DFT-PBEsol gives diffusion of the Mo self-interstitial along the coincidence interface of tetragonal MoSi2(110) with N-terminated TiN(111) (4:9 surface unit cells, twist angle 0.1°, in-plane strain in TiN of 0.9% and 0.6%) (remark: the same calculation in r2SCAN missed its lab check; an idealized interface) a defect segregation energy with respect to bulk MoSi$_2$ (negative = bound) of -8.29 eV. DFT-r2SCAN predicts that diffusion of the interstitial O along the coincidence interface of tetragonal MoSi2(110) with N-terminated wurtzite AlN(000-1) (matched at 4:9 surface cells, rotated by 0.1°, AlN strained by -2.8% and -3.1%) (remark: this method missed its lab check; an idealized interface) has a defect segregation energy with respect to bulk MoSi$_2$ (negative = bound) of -4.56 eV. DFT-PBEsol gives diffusion of the interstitial F along the (211) twin boundary in C11b MoSi2 (remark: not checked against measurements; some host atoms leave their sites in the lowest form) a defect segregation energy with respect to bulk MoSi$_2$ (negative = bound) of -2.96 eV. DFT-PBEsol gives diffusion of the interstitial C along the coincidence interface of tetragonal MoSi2(110) with Si-terminated 3C-SiC(111) (4:9 surface unit cells, twist angle 0.1°, in-plane strain in SiC of -2% and -2.3%) (remark: the same calculation in r2SCAN missed its lab check; an idealized interface) a defect segregation energy with respect to bulk MoSi$_2$ (negative = bound) of -4.04 eV.